At the r2SCAN+rVV10 level, a free-standing ZrO2 slab (parent phase: polar orthorhombic Pca21, orientation: (111), cation layers: 6) (P ∥ c, 1 × (OH⁻ at +P, H⁺ at −P), 2 La_Zr + 1 V_O per 46 Å² cell, dopants in the −P surface cation layer) (remark: not checked against measurements; includes a lasting rearrangement of the host) shows a mean change on doping in the bond vectors of cation layer 1 (counted from the polarization's positive face) of 0.01 Å, a mean change on doping in the bond vectors of cation layer 2 (counted from the polarization's positive face) of 0.01 Å, a mean change on doping in the bond vectors of cation layer 3 (counted from the polarization's positive face) of 0.02 Å, a mean change on doping in the bond vectors of cation layer 4 (counted from the polarization's positive face) of 0.12 Å, a mean change on doping in the bond vectors of cation layer 5 (counted from the polarization's positive face) of 0.61 Å and a mean change on doping in the bond vectors of cation layer 6 (counted from the polarization's positive face) of 0.78 Å.
According to r2SCAN+rVV10, a metal-ferroelectric-metal stack of (111)-oriented Pca2_1 Hf0.5Zr0.5O2 and Pt(111) electrodes at zero bias (6 cation planes thick, ordered alloy, fcc Pt strained to fit the film, abrupt single-domain model, polarization counted from cubic fluorite, with Al in place of all the outermost cations and 1/2 O removed for each outermost cation at its top interface, polarized toward the top interface, planes counted from the interface that the polarization points away from) (remark: not checked against measurements; an electrode reconstructed) has a density of states at the Fermi level in cation plane 1 of 0.031 per eV per cation, a density of states at the Fermi level in cation plane 2 of 0.0022 per eV per cation, a density of states at the Fermi level in cation plane 3 of 0.00012 per eV per cation, a density of states at the Fermi level in cation plane 4 of 0.00020 per eV per cation, a density of states at the Fermi level in cation plane 5 of 0.0053 per eV per cation and a density of states at the Fermi level in cation plane 6 of 0.011 per eV per cation.
At the DFT (PBEsol) level, the band of the bend of OH bonded to Si (mixed with the Si-O stretch of OH bonded to Si; 2 modes per cell) at the reacting site after the step O-H* + SiH3(NiPr2) → O-SiH3* + HNiPr2 on low-cristobalite SiO2(101) (single-silanol coverage: 4.9 nm⁻²) (in-plane cell area of 1.6 nm²) (remark: not checked against measurements; another conformer than in r2SCAN+rVV10; the product may have lower forms; rough, from few k-points) shows an infrared intensity (per cell, summed over both in-plane directions) of 230 km/mol.
According to r2SCAN ΔSCF on r2SCAN+rVV10 geometries, an N atom (bonded to 2 C and Ta, and to Si of the surface; one of 2 alike) of intact adsorbed Ta(NtBu)(NEt2)3 on bare (0001) β-Si3N4 (coverage = 0.67/nm2) (remark: not checked against measurements; the surface is metastable, as it has a lower form) has a core-level N 1s binding-energy shift (relative to N bonded to 2 C and Ta in gaseous Ta(NtBu)(NEt2)3) of 2.01 eV, an initial-state part of the N 1s shift (relative to N bonded to 2 C and Ta in gaseous Ta(NtBu)(NEt2)3) of 3.01 eV and a final-state (screening) part of the N 1s shift (relative to N bonded to 2 C and Ta in gaseous Ta(NtBu)(NEt2)3) of -1.00 eV.
At the DFT (r2SCAN) level, Sc diffusion by exchange with a vacancy in tetragonal Al3Ru2 [I4/mmm] (Al-site species + V_Al pair, chemical-potential range cut off by elemental precipitation or spontaneous vacancies, stability against other compounds not imposed) (remark: this method missed its lab check; an upper bound; diffusion in real samples may be far faster) shows an activation energy of diffusion with equilibrium vacancies (Ru-rich) of 3.23 eV and an activation energy of diffusion with equilibrium vacancies (Al-rich) of 4.51 eV.
At the PBEsol on r2SCAN geometries level, an extra Ta atom in organosilicate glass (SiCOH), CH2 bridge fraction 25% (q = +1, EF = Eg/2 above the VBM, average of the lowest-energy sites of all cells) (remark: not checked against measurements; the glass is a bond-switching model) shows a solution energy (against bulk Ta) of 3.98 eV and a solution energy (against a free Ta atom) of -4.95 eV.
At the level of a mean-field microkinetic model on rev-vdW-DF2 (worse than guessing on published processes), thermal ALD of NiAl on Al/Ni-terminated NiAl(110) from Ni(dmap)2, then Al(CH3)3, then H2 (doses: 10 Pa for 2 s then 100 Pa for 10 s then 100 Pa for 10 s, with 5 s purges, dmap: 1-dimethylamino-2-propoxide) (remark: this model missed its lab check; growth from the precursor alone may be false; the model has no sink for the precursor's carbon, so any that stays limits growth; saturation is unsure, as dense layers rebuild the surface; no growth of NiAl, with solid Al2O3 favoured; that may be false, as this functional puts deposition too far uphill; the co-reactant alone keeps depositing its own metal; not yet steady; a gap in growth may be false, as a full layer can jam in the model) shows a net Al growth per cycle (300 °C) of 0.12 atoms/nm² and a net Ni growth per cycle (300 °C) of 0.070 atoms/nm².
According to RPBE//r2SCAN+rVV10, initially bare 4H-SiC(11-20), after adsorbing 14.9 O per nm² (1.07 nm² cell) (remark: a lower structure may exist; a rebuilt layer, which a real surface needn't reach; r2SCAN+rVV10 missed its lab check on level shifts) has a shift of the vacuum level from the unmodified surface (against the potential deep in the slab) of 0.76 eV.
At the HSE06 on r2SCAN geometries level, an O atom (bonded to 2 Ga and 2 Zn; 3.73 Å from the defect) at an O vacancy (charge 0; the missing O was bonded to 1 In, 1 Ga and 2 Zn; nearest metals Zn at 1.6 Å, Zn at 1.7 Å, In at 2.2 Å, Ga at 2.4 Å and Zn at 2.8 Å) in a-InGaZnO (In:Ga:Zn = 1:3:6) (remark: such values missed their lab check; a learned potential made the glass) shows a quadrupole coupling C_Q of ¹⁷O of 4.51 MHz.
According to hybrid DFT (HSE06), an O vacancy near the HfO2/In-terminated InP(001) interface (1.2 Å into the amorphous HfO2 from interface 1, the upper cation-terminated (001) face of InP against HfO2, at a site bonded to 2 Hf + 1 In) (remark: one site in one model; a nearby site is lower; a lower state of another sort isn't counted; a lower structure may be missing; this method missed its lab check) has a transition level above valence band of InP (+2/0) of 1.08 eV, a transition level below conduction band of InP (+2/0) of 0.24 eV, a transition level above valence band of amorphous HfO2 (+2/0) of 2.82 eV and a transition level below conduction band of amorphous HfO2 (+2/0) of 2.73 eV.
At the hybrid DFT (HSE06) level, a pair made of substitutional Bi and substitutional Bi (BiGe–BiGe) in Ge (global-minimum configuration found for each charge state) shows a relaxation volume (charge 0) of 31.2 Å³, a slope of the formation energy with tensile biaxial strain in the (001) plane (charge 0) of -184 meV/%, a slope of the formation energy with tensile strain under uniaxial stress along [110] (charge 0, minimum over orientations) of -100 meV/% and a slope of the formation energy with tensile strain under uniaxial stress along [110] (charge 0, maximum over orientations) of -80 meV/%.
According to G0W0@ωB97X-D3(BJ)//ωB97X-D3(BJ), gaseous ScCl2(NEt2) (name: dichloro(diethylamido)scandium) (remark: not checked against measurements) has a binding energy of occupied level 13 (counted from the highest, with levels of like energy grouped) of 16.0 eV, a binding energy of occupied level 14 (counted from the highest, with levels of like energy grouped) of 16.8 eV, a binding energy of occupied level 15 (counted from the highest, with levels of like energy grouped) of 16.9 eV, a binding energy of occupied level 16 (counted from the highest, with levels of like energy grouped) of 19.7 eV, a binding energy of occupied level 17 (counted from the highest, with levels of like energy grouped) of 21.1 eV and a binding energy of occupied level 18 (counted from the highest, with levels of like energy grouped) of 23.5 eV.
At the HSE06-D3(BJ)//r2SCAN+rVV10 with a CCSD(T) cluster correction level, the reaction C2H2(g) → C2H2* (addition to dangling bonds; one C atom bonds to the bare site) at a bare C atom on otherwise H-covered diamond(110) (a neighbouring C bears H, 1.07 nm² cell) (remark: r2SCAN+rVV10 missed its lab check on barriers) shows an activation barrier (from the adsorbed state) of 0.63 eV, a transition-state energy (relative to the separated reactants) of 0.39 eV, a reverse barrier of 0.84 eV and an overall barrier (largest rise from any state to a later one) of 0.63 eV.
According to PBEsol (partly with r2SCAN force constants) + T-matrix and Boltzmann transport, Nb at the Ga position (NbGa) in monoclinic Ga2O3 (octahedrally coordinated Ga site, +1 charge state, spin with 1 unpaired electron, without carrier scattering, averaged over crystal directions) (remark: the same calculation in r2SCAN missed its lab check on dopants that give free carriers; the defect's scattering is probably a little low; leaves out scattering by the defect's spin or reorientation) has a threshold defect concentration (lowering the lattice thermal conductivity at 300 K by 10%) of 1.2e+20 cm⁻³.
At the DD-r2SCAN level, S on Si's site next to Te on Si's site in diamond cubic Si [Fd-3m] (net spin 0 μB at charge +2 and 1 μB at charge +1) (remark: such barriers missed their lab check, and real ones can be far lower) shows a Marcus capture barrier (electron capture at charge +2) of 1.30 eV.
At the harmonic transition-state theory on r2SCAN+rVV10//rev-vdW-DF2 level, the reaction Ru(EtCp)2* → Ru(EtCp)* + (EtCp)* on Ru(10-15) (remark: the same calculation in rev-vdW-DF2 missed its lab check on barriers; an adsorbate's ring lies on the surface, and has nearly left its metal) shows a log10 of the forward rate constant in s⁻¹ (200 °C) of 11.6, a log10 of the forward rate constant in s⁻¹ (300 °C) of 11.8, a log10 of the forward rate constant in s⁻¹ (400 °C) of 11.9 and a log10 of the backward rate constant in s⁻¹ (300 °C, per site at unit coverages) of -8.2.
At the detailed balance with unit sticking on r2SCAN+rVV10//rev-vdW-DF2 level, Ir(100) with adsorbed Ir(CH2CHCH2)3 (remark: the same calculation in rev-vdW-DF2 missed its lab check on binding energies) shows a log10 of the desorption rate constant in s⁻¹ (200 °C) of -5.6, a log10 of the desorption rate constant in s⁻¹ (300 °C) of -1.5 and a log10 of the desorption rate constant in s⁻¹ (400 °C) of 1.4.
At the r2SCAN+rVV10 level, tetragonal (P42/nmc) Hf0.25Zr0.75O2 with Ba on 3.12% of the cation sites and compensating vacancies on 1.56% of the O sites (stress-free, one quasi-random Zr24Hf7BaO63 cell) (remark: this method missed its lab check; the tetragonal cell is distorted, and is tetragonal only on average) shows a mean static permittivity (at fixed strain) of 37.5, a lowest principal static permittivity (at fixed strain) of 26.6, a middle principal static permittivity (at fixed strain) of 40.2 and a highest principal static permittivity (at fixed strain) of 45.9.
According to r2SCAN-D4/SMD//B3LYP-D4, the aqueous cleavage of the W-O bond of WO2(OH)-OWO2OH (a cluster model of WO3) by OH⁻ (6 further explicit waters, etchant at 1 mol/L, hydrolysis) (remark: this method missed its lab check; includes the metal's uptake of water; the metal may hold too few waters; forms with a further bridge, which can be much lower, were left out) has a Gibbs energy of the reactant complex relative to the separated reactants (25 °C) of -130.7 kJ/mol.
At the DFT (r2SCAN) level, Be at the Cu/TiN coincidence phase boundary with (111) planes facing each other and N-terminated TiN (optimal segregation site, A = 0.66 nm² per solute, coincidence lattice of 4:3 surface meshes, azimuthal rotation 30°, TiN strained by -2.4% and -2.4%) (remark: an idealized interface, with no sites tried inside the TiN) shows a shortest Be-N distance from the solute of 1.69 Å, a shortest Be-Cu distance from the solute of 2.32 Å, a Bader charge of the Be solute of 1.68 e and a Voronoi volume of the Be solute of 9.4 Å³.
According to hybrid DFT (HSE06), Re on Al's site in zinc-blende AlP [F-43m] (remark: spin-orbit coupling matters here, and is left out; less sure for a partly filled d or f shell; a charge may not be stable) has a transition level above valence band (0/-1) of 2.26 eV and a transition level below conduction band (0/-1) of 0.02 eV.
At the binary-encounter-Bethe (BEB) theory on G0W0 levels//ωB97X-D3(BJ) level, gaseous SnCl2(NH2) (name: amidodichlorotin) (remark: not checked against measurements) shows a total electron-impact ionization cross section at 70 eV of 13.7 Å², a total electron-impact ionization cross section at 100 eV of 13.0 Å², a total electron-impact ionization cross section at 200 eV of 9.89 Å², a total electron-impact ionization cross section at 500 eV of 5.61 Å² and a total electron-impact ionization cross section at 1000 eV of 3.35 Å².
According to r2SCAN with HSE06 band edges, Nb on C's site in Si2CN4 [Aea2] (remark: less sure for a partly filled d or f shell; a charge may not be stable; the host's gap may be too narrow; this method missed its lab check) has a transition level above valence band (+1/0) of 3.23 eV, a transition level below conduction band (+1/0) of 2.54 eV, a transition level above valence band (0/-1) of 3.33 eV and a transition level below conduction band (0/-1) of 2.45 eV.
At the DFT (r2SCAN) level, a pair made of N at the Se position and P at the Se position (NSe–PSe) in 2H-Se2W (2H polytype, at the measured lattice, charge 0, C1 symmetry, local vibrational mode: the 6th highest of 7, mainly a stretch of W-P) shows a harmonic wavenumber of 346 cm-1.
According to PBEsol ΔSCF on r2SCAN+rVV10 geometries, a Ti atom (in C3H9O3Ti; bonded to 3 O, and to 2 O of the surface) of the adsorbed product of the step O-H* + Ti(OMe)4 → O-Ti(OMe)3* + MeOH on anatase TiO2(001) hydroxylated to 4.7 terminal OH groups/nm² (coverage = 0.78/nm2) (remark: its lab check passed, but had no case like this; the real surface's full reconstruction is left out; its calibration, in a metal, may not carry over; the product may have lower forms; less sure for a transition metal in a compound) has a core-level Ti 2p3/2 binding energy (from the vacuum level of the adsorbate-free surface, calibrated to one measured line) of 462.66 eV.
At the DFT (r2SCAN) level, an O atom (bonded to 3 In and 1 Zn; 3.34 Å from the defect) at interstitial H (charge -1; as a hydroxyl; nearest metals Zn at 2.4 Å, In at 2.5 Å, Zn at 2.6 Å, In at 2.8 Å and In at 3.1 Å) in amorphous In-Zn-O with In:Zn = 2:1 (remark: such values missed their lab check; a learned potential made the glass; metals trap two of the electrons, and in HSE06 such forms are almost never as stable as charge +1; includes a lasting rearrangement of the glass) shows a quadrupole coupling C_Q of ¹⁷O of -2.09 MHz and a field-gradient asymmetry η of 0.81.
According to HISS, an As vacancy near the interface of pseudomorphic In0.5Ga0.5As on InP(001) (z = 9.6 Å into In0.5Ga0.5As, with z = 0 at interface 2, site surrounded by 2 Ga and 2 In nearest neighbours) (remark: one site in one model; not converged with the cell's size; the same calculation in HSE06 missed its lab check) has an effective correlation energy U (charge 0) of -0.04 eV and an effective correlation energy U (charge -1) of 0.45 eV.
At the DFT (PBEsol) level, (Mg, W) co-doped monoclinic HfO2 (P21/c) with 3.12% Mg and 3.12% W on the cation sites (zero stress, one Hf30MgWO64 special quasirandom structure (SQS)) (remark: not checked against measurements) shows a mean optical permittivity of 5.01.
According to DFT (r2SCAN), the Cu-Cl complex formed by replacing two Mo atoms with one Cu and one Cl in cubic Mo [Im-3m] (108-site cell, d_pair = 4.12 Å, site-to-site distance 4.46 Å, 3 host neighbors in common) has a shortest Cl-Mo distance of 2.49 Å and a displacement of Cl off the lattice site of 0.47 Å.
According to hybrid DFT (HSE06), a vacancy of Ga next to interstitial F in wurtzite GaN [P63mc] (net spin 1 μB at charge +1 and 2 μB at charge 0) (remark: the spin is unsure; may be a broken-symmetry spin state; the same atoms are lower as another defect; such values missed their lab check) has an emission width at 0 K (electron capture at charge +1) of 0.30 eV.
At the ωB97M-V/SMD//B3LYP-D4 level, Si–Ge bond cleavage in SiH2(GeH3)-GeH3 (a cluster model of SiGe) by HF together with H3O⁺ in aqueous solution (associative reaction path, 1 M etchant as a preformed complex, 3 added explicit waters) (remark: this method missed its lab check; no saddle was found, so a constrained structure stands in for it; in ωB97M-V/SMD it lies below a neighboring minimum, so is no barrier from that side) shows a Gibbs energy of the second transition state relative to the separated reactants (Si-Ge breaks, 25 °C) of 128.1 kJ/mol.
According to r2SCAN + T-matrix and Boltzmann transport, the As interstitial (As_i) in monoclinic HfO2 [P2_1/c] (charge state +3, free-carrier scattering neglected, directionally averaged) (remark: this method missed its lab check on dopants that give free carriers; the defect's scattering is probably a little low; the host's anharmonic force constants fit less well than usual) has a lattice thermal conductivity at 300 K (1e17 defects/cm³) of 13.0 W/(m K), a lattice thermal conductivity at 300 K (1e18 defects/cm³) of 13.0 W/(m K), a lattice thermal conductivity at 300 K (1e19 defects/cm³) of 12.5 W/(m K), a lattice thermal conductivity at 300 K (1e20 defects/cm³) of 9.56 W/(m K) and a lattice thermal conductivity at 300 K (1e21 defects/cm³) of 4.78 W/(m K).